Calculated properties

We ran HSE06 on AgCdGaTe$_{3}$ [#9] and found that its computed electronic band gap is 1.10 eV.
We ran r²SCAN on HfTa$_{3}$C$_{2}$ [#164] and found that its computed electronic band gap is 0.00 eV.
When Ca2ScTaO6 [P21/c] is calculated with HSE06, the computed electronic band gap is 5.46 eV.
We ran r²SCAN on Fe7Ir [P-6m2] and found that its computed electronic band gap is 0.00 eV.